[MS2] IrRu3 (Pmm2): density of states within about 0.2 eV of the Fermi level = 0.807 states/eV per atom, energy relative to the P63/mmc structure = 8.90 meV/atom
[r2SCAN+rVV10] Sn3S4Se2 (P3m1): lowest optical phonon at the zone centre (negative if imaginary) = 20.54 cm⁻¹